Computed values

Formula	System	Method	Remark	Thermochemical threshold energy at 0 K [eV]
gas-phase dissociative electron attachment e⁻ + NbMe → Nb + CH3⁻	-	B2GP-PLYP-D3(BJ)//ωB97X-D3(BJ)	not checked against measurements	2.60
SnH⁺ formation from gas-phase SnHCl (e⁻ + SnHCl → SnH⁺ + Cl + 2e⁻)	-	B2GP-PLYP-D3(BJ)//ωB97X-D3(BJ)	not checked against measurements	11.09
the gas-phase dissociative electron attachment e⁻ + Rh(allyl)(CO)3 → Rh(CO)3⁻ + allyl	-	B2GP-PLYP-D3(BJ)//ωB97X-D3(BJ)	not checked against measurements	-0.05
gas-phase ion-pair formation e⁻ + BCl(NEt2) → B(NEt2)⁺ + Cl⁻ + e⁻	-	CCSD(T)//ωB97X-D3(BJ)	not checked against measurements	8.19
the gas-phase dissociative ionization e⁻ + WOCl4(AsH3) → WCl4(AsH3)⁺ + O + 2 e⁻	-	PBE0-D3(BJ)//ωB97X-D3(BJ)	not checked against measurements	13.30
gas-phase dissociative electron attachment e⁻ + AuMe3(PMe3) → AuMe2(PMe3)⁻ (as loosely held pieces) + CH3	-	r2SCAN-D4//ωB97X-D3(BJ)	not checked against measurements	0.54
gas-phase dissociative ionization e⁻ + (SiMeCl2)2 → CH3SiCl2SiCl2⁺ + CH3 + 2 e⁻	parent molecule: 1,1,2,2-tetrachloro-1,2-dimethyldisilane	B2GP-PLYP-D3(BJ)//ωB97X-D3(BJ)	not checked against measurements	10.99
dissociative electron capture by gaseous CHF2CF2 to form the CHF2⁻ anion and neutral CF2	parent molecule: 1,1,2,2-tetrafluoroethyl radical	CCSD(T)//ωB97X-D3(BJ)	not checked against measurements	1.56
gas-phase dissociative electron attachment e⁻ + Hdmae → (CH3)2NCHCH2OH⁻ + H	parent molecule: 2-dimethylaminoethanol	r2SCAN-D4//ωB97X-D3(BJ)	not checked against measurements	3.52
gas-phase dissociative ionization e⁻ + TeMe(SiH3) → TeMe⁺ + SiH3 + 2 e⁻	-	ωB97M-V//ωB97X-D3(BJ)	not checked against measurements	10.95
gas-phase ion-pair formation e⁻ + Hf(OiPr)4 → Hf(OiPr)3⁺ + OiPr⁻ + e⁻	-	r2SCAN-D4//ωB97X-D3(BJ)	not checked against measurements	8.99
gas-phase dissociative electron attachment e⁻ + GaMe2Cl → GaMeCl⁻ + CH3	-	r2SCAN-D4//ωB97X-D3(BJ)	not checked against measurements	1.19
gas-phase reaction e + TiF4(PH3) → TiF3(PH3) + F⁺ + 2e	-	ωB97M-V//ωB97X-D3(BJ)	not checked against measurements	22.76
gas-phase dissociative electron attachment e⁻ + InMe(OH2) → InMe⁻ + H2O	-	ωB97M-V//ωB97X-D3(BJ)	not checked against measurements	0.13
reaction TeOF2(g) + e⁻ → TeOF⁺(g) + F⁻(g) + e⁻	-	r2SCAN-D4//ωB97X-D3(BJ)	not checked against measurements	10.28
gas-phase dissociative ionization e⁻ + PhCN → C7H4N⁺ (SMILES N#Cc1[c]cccc1) + H + 2 e⁻	parent molecule: benzonitrile	CCSD(T)//ωB97X-D3(BJ)	-	13.91
gas-phase dissociative electron attachment e⁻ + MoPhCl5 → MoPhCl4 + Cl⁻	-	ωB97M-V//ωB97X-D3(BJ)	not checked against measurements	-2.65
gas-phase ion-pair formation e⁻ + Sn(nBu)Cl2 → SnCl2⁻ + nBu⁺ (rearranged) + e⁻	-	r2SCAN-D4//ωB97X-D3(BJ)	not checked against measurements	6.28
dissociative electron ionisation of isolated B(CF3)3 (products: B(CF3)2, CF3⁺, 2 e⁻)	-	ωB97M-V//ωB97X-D3(BJ)	not checked against measurements	13.36
gas-phase dissociative ionization e⁻ + BHEt2 → BHEt⁺ + C2H5 + 2 e⁻	-	B2GP-PLYP-D3(BJ)//ωB97X-D3(BJ)	not checked against measurements	10.99
gas-phase reaction e + RuH4 → RuH3 + H⁺ + 2e	-	r2SCAN-D4//ωB97X-D3(BJ)	not checked against measurements	16.48
electron-impact fragmentation of C2H5 gas into a rearranged CH3CH⁺ cation and the atomic anion H⁻	parent molecule: ethyl radical	PBE0-D3(BJ)//ωB97X-D3(BJ)	not checked against measurements	11.29
gas-phase ion-pair formation e⁻ + CoMe(CO)2 → Co(CO)2⁺ + CH3⁻ + e⁻	-	CCSD(T)//ωB97X-D3(BJ)	not checked against measurements	8.84
reaction SiFClI(g) + e⁻ → SiClI⁺(g) + F⁻(g) + e⁻	-	r2SCAN-D4//ωB97X-D3(BJ)	not checked against measurements	10.47